Calculated properties

formula  symmetry  system  theory  remark  theoretical E_g (direct) [eV]  experiment
InSbSe2Te  R3m  -  LDA  doubtful: the gap is so narrow that the bands may be crossed or inverted  0.257  -
PbSc2ZrO6 (lead scandium zirconium oxide)  R32  -  HSE06  -  3.533  -
Na2HgSiO4  C222_1  -  WC  -  1.712  -
InScN2  Cm  on the lattice of InGaN2  PBEsol  -  1.966  -
wurtzite GaAs  P6_3mc  -  LDA  -  0.458  GaAs (F-43m): band gap 1.43 eV (bulk)
Cu4SnP10 (copper tin phosphide)  R3m  -  PBEsol+D3(BJ)  doubtful: the gap is so narrow that the bands may be crossed or inverted  0.729  -
ordered CdSn0.5Si0.5N2  Pc  strained +3% in shear between [010] and [001]  HSE06@PBE  -  1.587  -
Ga2Al4As3Sb3  Cm  +0.75% (100) biaxial strain  PBEsol  -  0.327  -